Within PBEsol ΔSCF on r2SCAN+rVV10 geometries, a surface Ru atom (bonded to H and 9 Ru, and to Ru of the adsorbate; level with the adsorbate-free surface's top heavy atom) beside reacted Ru(EtCp)2 (rearranged) on adsorbate-free Ru(0001) (coverage 0.99 per nm²) (remark: its lab check passed, but had no case like this; other products may be lower) is found to have a Ru 3d5/2 BE (vs. EF, one-point calibration to experiment) of 279.73 eV and a ruthenium 3d5/2 core-electron binding energy shift (ΔCEBE) from the same level in the substrate of -0.26 eV.